Computed values

## CuBa$_{2}$As$_{3}$ (space group Fmmm)
r2SCAN+rVV10 results
optical dielectric constant (real part, 633 nm): 5.9
optical dielectric constant (imaginary part, 633 nm): 12

## MgY$_{2}$Si$_{2}$ (space group P4/mbm)
r2SCAN meta-GGA results
optical dielectric constant (real part, 633 nm): 11
optical dielectric constant (imaginary part, 633 nm): 18